DFT results

r²SCAN+rVV10 with HSE06 band edges run on cubic gallium arsenide (110)/hexagonal molybdenum diselenide (0001) heterointerface finished: barrier height for holes going from GaAs to MoSe2 = 0.13 eV, barrier height for electrons going from MoSe2 to GaAs = 0.03 eV
r²SCAN+rVV10 run on BL NbSe2Br2 (SG #12) (remark: this method failed a lab check: work of separation) finished: energy per unit area required to separate the layers = 0.234 J m⁻²
r²SCAN+rVV10 run on I41/amd Mo2N(001) on P-6m2 ZrTe(10-10) finished: work per unit area to separate the interface into two free surfaces = 1.27 J m⁻², shortest distance across the interface = 2.77 angstrom, contact potential difference (CPD) = -0.95 eV
r²SCAN+rVV10 run on cubic calcium fluoride (110) on top of cubic niobium(110) (remark: an idealized interface; this method failed its lab check) finished: inverse interface capacitance (electronic response only) = -0.1 m²/F, interface contribution to EOT (frozen ions) = 0.0 angstrom
r²SCAN+rVV10 with HSE06 band edges run on tetragonal Cu2HgGeS4(001)/orthorhombic strontium bismuth tantalate (100) heterointerface finished: barrier height for holes going from Cu2HgGeS4 to SrBi2Ta2O9 = 3.06 eV, barrier height for electrons going from SrBi2Ta2O9 to Cu2HgGeS4 = 0.41 eV
r²SCAN+rVV10 with HSE06 band edges run on orthorhombic yttrium chromite (110)/rhombohedral magnesium cyanamide (01-12) heterointerface finished: barrier height for holes going from YCrO3 to MgCN2 = -0.20 eV, barrier height for electrons going from MgCN2 to YCrO3 = -0.79 eV
r²SCAN+rVV10 run on cubic Co2MnAl(110) on top of cubic aluminum phosphide (110) finished: shortest distance across the interface = 2.27 angstrom, interfacial dipole shift = 0.32 eV
r2SCAN meta-GGA run on B0.8Y0.2O1.5/gallium nitride (remark: a learned potential made the glass) finished: dielectric film density = 2.598 g cm⁻³, insulator's high-frequency relative permittivity ε∞ = 2.465
r²SCAN+rVV10 with HSE06 band edges run on CuAu(101)/orthorhombic perovskite-type lanthanum indate (100) interface finished: n-type barrier height = 1.49 eV
r²SCAN+rVV10 run on tetragonal InGaP2(100) [zincblende (110)]/tetragonal AlGaAs2(112) [zincblende (110)] heterointerface, fit 4 (remark: not checked against measurements) finished: barrier height for holes going from InGaP2 to AlGaAs2 = -0.07 eV, barrier height for electrons going from AlGaAs2 to InGaP2 = -0.06 eV
r2SCAN meta-GGA run on ZrNi2Ga–AlGaN2(000-1) interface finished: interfacial energy γ = 0.42 J m⁻²
r²SCAN with HSE06 band edges run on Ti3Au–β-Ga2O3(001) interface (remark: this method failed its lab check) finished: n-type barrier height = -0.20 eV, p-type barrier height = 4.39 eV
r2SCAN meta-GGA run on interface of Si0.5Ge0.5 grown on (001) germanium (remark: the alloy is an ordered stand-in) finished: barrier height for holes going from Si0.5Ge0.5 to Ge = -0.09 eV, barrier height for electrons going from Ge to Si0.5Ge0.5 = -0.13 eV
r²SCAN+rVV10 with HSE06 band edges run on cubic hafnium nitride (100) deposited on cubic lutetium oxide (100) (remark: this method failed a lab check: a barrier's change between two metals on one substrate) finished: n-type barrier height = 0.87 eV, p-type barrier height = 4.85 eV
r²SCAN+rVV10 with HSE06 band edges run on trigonal barium magnesium niobate (11-20)/cubic magnesium stannide (110) heterointerface finished: barrier height for holes going from Ba3MgNb2O9 to Mg2Sn = -3.80 eV, barrier height for electrons going from Mg2Sn to Ba3MgNb2O9 = 0.42 eV
r²SCAN with HSE06 band edges run on Co3V/zirconia interface (remark: a learned potential made the glass; doubtful) finished: p-type barrier height = 3.716 eV